{"compound": "orthorhombic WTiO₄", "space_group": "Pmn2₁", "system": "external pressure of 2 GPa", "method": "r2SCAN", "longest distance from O to its first shell of neighbours [Å]": 2.070, "change in volume [%]": -0.783}
{"compound": "BaTiO3", "space_group": "Amm2", "system": "+1.5% uniaxial strain along [010]", "method": "PBEsol", "longest distance from O to its first shell of neighbours [Å]": 1.979, "mean transverse strain [%]": -0.169}
{"compound": "β-InGaO₃", "system": "(001) plane strained biaxially by -1.5%", "method": "PBEsol", "longest distance from O to its first shell of neighbours [Å]": 1.868, "strain normal to the (001) plane [%]": 1.131}
{"compound": "orthorhombic strontium hafnate (SrHfO₃)", "space_group": "Imma", "system": "(001) plane strained biaxially by +3%", "method": "PBE", "longest distance from O to its first shell of neighbours [Å]": 2.151, "strain normal to the (001) plane [%]": -1.936}
{"compound": "orthorhombic niobium(V) oxide (Nb₂O₅)", "space_group": "Pmm2", "system": "(001) plane strained biaxially by +4.5%", "method": "PBE", "longest distance from O to its first shell of neighbours [Å]": 2.104, "strain normal to the (001) plane [%]": -2.538}
{"compound": "HfNbTi2O8", "space_group": "Pmmm", "system": "+2% biaxial strain in the (001) plane", "method": "r2SCAN", "longest distance from O to its first shell of neighbours [Å]": 2.119, "strain normal to the (001) plane [%]": -0.931}
{"compound": "monoclinic CdZn₅O₆", "space_group": "Cm", "system": "[001] axis strained uniaxially by +1.6%", "method": "PBEsol", "longest distance from O to its first shell of neighbours [Å]": 2.176, "mean transverse strain [%]": -0.639}
{"compound": "orthorhombic Ba₂TiSnO₆", "space_group": "Pmm2", "system": "[001] axis strained uniaxially by +1.5%", "method": "PBE", "longest distance from O to its first shell of neighbours [Å]": 2.131, "mean transverse strain [%]": -0.322}
{"compound": "orthorhombic TaNbO₄", "space_group": "Pmmm", "system": "external pressure of 6 GPa", "method": "r2SCAN", "longest distance from O to its first shell of neighbours [Å]": 2.083, "change in volume [%]": -2.142}
{"compound": "orthorhombic TiVO₄", "space_group": "Cmmm", "method": "PBEsol", "longest distance from O to its first shell of neighbours [Å]": 1.994}
{"compound": "monoclinic HfMoO₅", "space_group": "Pm", "system": "(001) plane strained biaxially by -0.75%", "method": "PBEsol", "longest distance from O to its first shell of neighbours [Å]": 2.132, "strain normal to the (001) plane [%]": 0.389}
{"compound": "orthorhombic IrMoO₅", "space_group": "Amm2", "system": "(001) plane strained biaxially by +3.6%", "method": "r2SCAN", "longest distance from O to its first shell of neighbours [Å]": 2.068, "strain normal to the (001) plane [%]": -1.385}
{"compound": "M'-YTaO4", "space_group": "P2/c", "system": "-0.8% biaxial strain in the (001) plane", "method": "PBE", "longest distance from O to its first shell of neighbours [Å]": 1.995, "strain normal to the (001) plane [%]": 0.527}
{"compound": "orthorhombic W₃MoO₁₂", "space_group": "Pmm2", "method": "PBE", "longest distance from O to its first shell of neighbours [Å]": 1.914}
{"compound": "monoclinic SiCO₄", "space_group": "P2₁", "system": "(001) plane strained biaxially by +2.4%", "method": "PBEsol", "longest distance from O to its first shell of neighbours [Å]": 1.629, "strain normal to the (001) plane [%]": -1.037}
{"compound": "orthorhombic RuWO₅", "space_group": "Amm2", "system": "(100) plane strained biaxially by -1.5%", "method": "PBEsol", "longest distance from O to its first shell of neighbours [Å]": 2.083, "strain normal to the (100) plane [%]": 0.182}